{"formula": "solid Fe(C11H19Si)2 (C11H19Si has SMILES CC1(C)C=C[C-]([Si](C)(C)C)C=C1)", "case": "crystal of discrete molecules packed in P21/c, 8 f.u. in the primitive cell", "xc": "rev-vdW-DF2", "average iron–carbon bond length [Å]": 2.073, "shortest intermolecular C···H distance [Å]": 2.67, "shortest intermolecular hydrogen–hydrogen contact distance [Å]": 2.17, "shortest intermolecular carbon–carbon contact distance [Å]": 3.62}